Calculated properties

| Compound | Space group | Case | Functional | Remark | Result |
|---|---|---|---|---|---|
| Ba2HfZrO6 | P4/mmm | at 4.5 GPa | GGA-PBEsol | - | volumetric change -2.491 % |
| CoNiGe4 | R-3m, #166 | -0.5% [0001] uniaxial strain | GGA-PBE | - | DOS within ~0.2 eV of EF 0.323 states/eV per atom |
| Co2FeCd | P4/mmm, #123 | - | GGA-PBEsol | - | formation energy from the elements 0.14 eV atom⁻¹ |
| GeSe (germanium(II) selenide) | - | 2D sheet | PW91 | - | lowest zone-center optical phonon frequency (negative if imaginary) 74.16 1/cm |
| InGaAlSb3 | Cm, #8 | - | MACE-MPA-0 (machine-learned potential) | without LO-TO splitting | highest-frequency Γ mode without LO–TO splitting 286 1/cm |
| PtIn2 | Fm-3m, #225 | - | GGA-PBE | without LO-TO splitting | highest-frequency Γ mode without LO–TO splitting 132 1/cm |
| Mg2SnSiN4 | Aem2 | - | GGA-PBEsol | - | volume per atom 12.3 Å3/atom |
| Ag2Ni3Sn2 | C2/m, #12 | (001) in-plane biaxial strain of -2.4% | GGA-PBEsol | - | largest Ni–ligand distance in the first coordination shell 2.776 angstrom; out-of-plane strain ε⊥ for the (001) orientation 3.223 % |